Computed values

| Crystal | Space group | Case | Theory | Remark | Highest-frequency Γ mode without LO–TO splitting [1/cm] |
|---|---|---|---|---|---|
| trigonal ordered Sn0.25Ge0.625Si0.125 | P3m1, No. 156 | -1.5% axial strain in the [0001] direction | DFT-PBEsol | without LO-TO splitting | 375 |
| cubic Ba2HfPtO6 | Fm-3m, No. 225 | - | DFT-PBEsol | without LO-TO splitting | 789 |